Calculated properties

At the HSE level, an O vacancy defect near the polar-face SiO<sub>2</sub>/4H-SiC interface, model no. 3 (3.2 Å into the amorphous SiO2 from interface 1, the Si face, (0001), of 4H-SiC against SiO2, at a site bonded to 2 Si, Fermi level at the VBM of 4H-SiC, against O2 molecules) (remark: one site in one model; not checked against measurements) shows a formation energy, charge state +2 of 5.64 eV, a formation energy, charge state +1 of 6.39 eV, a formation energy, charge state 0 of 5.64 eV, a formation energy, charge state -1 of 11.31 eV and a formation energy, charge state -2 of 14.88 eV. According to r²SCAN, extra O atom at an interstitial site near the amorphous HfO<sub>2</sub>/amorphous SiO<sub>2</sub> interface (5.0 Å into the amorphous SiO2 from interface 1, bonded to 1 O + 1 Si at charge 0, bonded to 2 Si at charge -2, Fermi level at the VBM of amorphous HfO2, against O2 molecules) (remark: one site in one model; not checked against measurements) has a formation energy, charge state 0 of 1.16 eV, a formation energy, charge state -1 of 3.72 eV and a formation energy, charge state -2 of 6.45 eV.